Simulation summary

defect chalcopyrite zinc gallium telluride in I-4, Te antisite on the Zn site by r2SCAN+rVV10 with HSE06 band edges -> (−1/−2) CTL above the VBM 1.45 eV, (−1/−2) CTL below the CBM 0.35 eV
Zr3O3N2 in Cmcm, Dy substitutional on Zr, 4c position, (x, y, z) = (0, 0.19, 0.25) by HSE06 (remark: further charges may be stable; 4f levels left out) -> acceptor ionization energy (0/−1) 0.41 eV, (0/−1) CTL below the CBM 3.67 eV
Ba2Si5N8 in Pmn21, missing Ba atom, Wyckoff position 2a (0, 0.12, 0) by HSE06 -> acceptor ionization energy (0/−1) 0.45 eV, (0/−1) CTL below the CBM 3.68 eV, (−1/−2) CTL above the VBM 0.92 eV, (−1/−2) CTL below the CBM 3.21 eV
Ag2HgSnTe2S2 in C2, missing Ag atom by HSE06 -> acceptor ionization energy (0/−1) 0.12 eV, (0/−1) CTL below the CBM 0.53 eV
Tb3WO6(BO3) in P63, Nb substitutional on W by r2SCAN with HSE06 band edges (remark: further charges may be stable; 4f levels left out) -> (+1/−1) CTL above the VBM 1.25 eV, (+1/−1) CTL below the CBM 3.61 eV
CaIn2F8 in C2/m, In interstitial by HSE06 -> (+3/+1) CTL above the VBM 4.54 eV, (+3/+1) CTL below the CBM 2.36 eV
BaNb2O6 (barium metaniobate) in Pbam, missing O atom, 4g site at (0.09, 0.35, 0) by DD-RSH-CAM (remark: further charges may be stable) -> (+2/+1) CTL above the VBM 4.33 eV, (+2/+1) CTL below the CBM 0.80 eV
layered perovskite BaLa2In2O7, missing La atom by r2SCAN with HSE06 band edges -> (+1/0) CTL above the VBM 0.38 eV, donor ionization energy (+1/0) 3.70 eV, (−2/−3) CTL above the VBM 0.99 eV, (−2/−3) CTL below the CBM 3.10 eV
rhombohedral bismuth triiodide, Sn substitutional on Bi by HSE06 -> (+1/0) CTL above the VBM 1.13 eV, donor ionization energy (+1/0) 1.96 eV, acceptor ionization energy (0/−1) 1.22 eV, (0/−1) CTL below the CBM 1.86 eV
Zn2SnSiP4 in I-4, O substitutional on P by r2SCAN with HSE06 band edges (remark: further charges may be stable) -> (+1/−1) CTL above the VBM 1.10 eV, (+1/−1) CTL below the CBM 0.85 eV
rhombohedral perovskite lanthanum gallate, missing La atom by r2SCAN with HSE06 band edges (remark: further charges may be stable) -> (+3/+1) CTL above the VBM 0.25 eV, (+3/+1) CTL below the CBM 5.22 eV, (−2/−3) CTL above the VBM 1.35 eV, (−2/−3) CTL below the CBM 4.12 eV
wurtzite zinc oxide, zinc divacancy by PBE0 (remark: the host may rearrange around v_Zn–v_Zn(-1)) -> (−1/−3) CTL above the VBM 2.02 eV
K2ThSeS2 in C2/m, Nb substitutional on Th by DD-RSH-CAM -> (+2/+1) CTL above the VBM 1.03 eV, (+2/+1) CTL below the CBM 3.44 eV, (+1/0) CTL above the VBM 2.14 eV, donor ionization energy (+1/0) 2.33 eV, acceptor ionization energy (0/−1) 2.93 eV, (0/−1) CTL below the CBM 1.55 eV
CaAlTaO5 in C2/c, Li on Ca's site by DD-RSH-CAM -> acceptor ionization energy (0/−1) 2.15 eV, (0/−1) CTL below the CBM 5.12 eV
inverse spinel MgGa2O4 in Imma, O vacancy, site 8i at 0.24 0.25 0.0 by HSE06 (remark: further charges may be stable) -> (+2/0) CTL above the VBM 3.01 eV, (+2/0) CTL below the CBM 1.54 eV
Mg2SiO4 (magnesium orthosilicate) in Cmc21, missing O atom, Wyckoff position 4a (0, 0.29, 0.64) by DD-RSH-CAM (remark: further charges may be stable) -> (+2/+1) CTL above the VBM 5.22 eV, (+2/+1) CTL below the CBM 3.49 eV, (+1/0) CTL above the VBM 5.41 eV, donor ionization energy (+1/0) 3.29 eV